the gas-phase dissociative electron attachment e⁻ + RuH2Cl2 → RuH2Cl⁻ + Cl | CCSD(T)//ωB97X-D3(BJ) (remark: not checked against measurements) | thermochemical reaction threshold ΔE(0 K): 1.38 eV
HfO₂/Si(001) interface, Si atom (bonded to 3 Si at 2.32 to 2.35 Å and 1 Sb at 2.60 Å; bonded to the added Sb; 1.9 Å into the Si from the interface) at a Si dangling bond (backed by three Si) with Sb in place of the Si (charge 0; 0.3 Å into the Si from the interface) in a stack | PBEsol ΔSCF on HSE06 geometries (remark: atoms' shifts narrowly missed their lab check; one small model of the interface; the frozen core made Si's shifts 12% too large in test molecules) | Si 2p core-level shift relative to the mean binding energy inside defect-free Si: -0.02 eV | ΔE_init(Si 2p) relative to the mean binding energy inside the defect-free Si: 0.01 eV | total minus initial-state Si 2p binding energy shift, both relative to the interior average of the defect-free Si: -0.03 eV
CaAg2Ge2 in I4/mmm, (100) top surface, current in that plane and perpendicular to [010], single crystal with fully diffuse surfaces | r2SCAN + a Boltzmann size-effect model (remark: not checked against measurements; its bulk resistivity comes from a calculation that missed its lab check) | ρ(295 K) of a square wire, w = h = 5 nm: 29.8 μΩ-cm | ρ(295 K) of a square wire, w = h = 10 nm: 19.0 μΩ-cm | ρ(295 K) of a square wire, w = h = 20 nm: 13.5 μΩ-cm
surface reaction between Zn(C₂H₅)* and MoF₅* giving Zn(C₂H₅)F* and MoF₄* on molybdenum (110) | r2SCAN+rVV10//rev-vdW-DF2 (remark: this method puts whole depositions too far uphill) | ΔE of reaction with adsorbates at infinite separation: -0.21 eV
gas-phase ligand-exchange TS for MoO₂Cl₂ + SiH₂Cl₂ → MoH(O)₂Cl + SiHCl₃, on the singlet surface | ωB97X-D3(BJ) | r_Mo–Cl (breaking bond): 2.46 Å | MBO(Mo–Cl) for the breaking bond: 0.60 | r_Si–H (breaking bond): 1.62 Å | MBO(Si–H) for the breaking bond: 0.48 | forming Mo–H bond length: 1.82 Å | Mayer bond order of the incipient Mo···H bond: 0.41
Al₂O₃(11̄02) (α phase, clean surface), surface Al atom (bonded to 5 O; 0.4 Å below the surface's top heavy atom; one of 10 alike) | HSE06 ΔSCF on r2SCAN+rVV10 geometries | Al 2p3/2 core-level shift with respect to the substrate line: 0.42 eV
transition state for WCl₅ + SiH(OSiH₃)₃ → WHCl₄ + SiCl(OSiH₃)₃ in the gas phase, doublet path; second reactant: a molecular model of a hydride; surface modeled: silica | ωB97X-D3(BJ) | r_W–Cl (breaking bond): 2.50 Å | MBO(W–Cl) for the breaking bond: 0.51 | r_Si–H (breaking bond): 1.77 Å | MBO(Si–H) for the breaking bond: 0.27 | forming W–H bond length: 1.74 Å | Mayer bond order of the incipient W···H bond: 0.62
Hf₀.₅Zr₀.₅O₂, tetragonal, S.G. P42/nmc, 6.25% of cation sites occupied by Ge, coherent with the (111) plane of the polar phase at -1% biaxial strain, in its own most stable orientation, one SQS supercell (Hf₁₅Zr₁₅Ge₂O₆₄) | r2SCAN+rVV10 (remark: the tetragonal cell is distorted, and is tetragonal only on average) | average Bader charge of Ge: 2.51 e | average Bader charge of Hf: 2.73 e | average Bader charge of Zr: 2.70 e | average Bader charge of O: -1.35 e
pristine Si(100) with tilted dimers in a p(2×2) arrangement, reaction BCl3 → BCl2* + Cl*, lateral cell area: 1.18 nm² | optB88-vdW//r2SCAN+rVV10 (remark: not checked against measurements) | adsorbed-product state energy with respect to the isolated reactants: -2.31 eV
amorphous SiO₂ containing one OH for every six silicon atoms (simulated as Si₃₆O₇₅H₆), reaction Si-OH + HCl → Si-Cl + H2O of one molecule with one Si-OH bond, single site chosen for a low-energy product: bond length 1.62 Å, Si under attack bound to 4 O, departing O bound to 1 H and 1 Si with a bond angle of 124° | PBE0-D3(BJ) on r2SCAN+rVV10 geometries (remark: not checked against measurements; the glass is a bond-switching model) | E(pre-reaction complex) − E(empty glass) − E(free molecule): -0.23 eV
N2 O1 Si2 in Cmc2₁, orthorhombic, Cl-on-O substitution (Cl_O) | r2SCAN with HSE06 band edges (remark: the carriers may be the host's own; a further charge may be stable; this method missed its lab check) | highest stable defect charge state: 1 e | lower limit of the stable charge states: -1 e
(101)-twinned MnP-type NiSi with Ni replaced by P at the twin boundary, 0.99 at/nm² of solute | LAK + Landauer transport (remark: the same calculation in r2SCAN missed its lab check on pure metals' clean boundaries; a lower structure may exist; may not be converged) | Δγ_GB (specific resistance change from the clean GB): -0.030 fΩ m² | Sharvin-corrected specific resistance: 1.72 fΩ m² | electron reflection coefficient R (mean): 51.5 % | G/A (Landauer): 0.2994 ×10¹⁵ S/m²
*Mo(NH)I₂ + *H → *Mo(NH)I + *HI over Mo/N-terminated β-phase Mo₂N(001) | optB88-vdW//rev-vdW-DF2 (remark: the same calculation in rev-vdW-DF2 missed its lab check; the program warned about an electronic state; only an estimate, as no saddle converged) | E_a relative to separately adsorbed reactants: 2.21 eV
reaction Al(MeCp)* → Al* + (MeCp)* on Al/Sc-terminated Al3Sc(111) | rev-vdW-DF2 (remark: this method missed its lab check; DFT didn't follow the whole path) | energy barrier for the surface reaction from the adsorbed initial state: 0.36 eV | apparent activation barrier, referenced to the gas-phase reactant: -1.49 eV
C15 Al2Ca in Fd-3m, r2SCAN structure | PBEsol + Boltzmann transport with a constant mean free path (remark: the same calculation in r2SCAN missed its lab check) | Hall carrier concentration n_H at 295 K (from the magnitude of the mean R_H): 1.99 ×10²² cm⁻³ | Hall mobility at 295 K normalized to a 1 nm mean free path: 2.75 cm² V⁻¹ s⁻¹
Hf₀.₅Zr₀.₅O₂, tetragonal, S.G. P42/nmc, 3.12% of cation sites occupied by Si, 0 GPa, Zr₁₆Hf₁₅SiO₆₄ quasirandom supercell, single configuration | GGA-PBEsol (remark: not checked against measurements) | average ion-clamped dielectric constant ε_∞: 5.34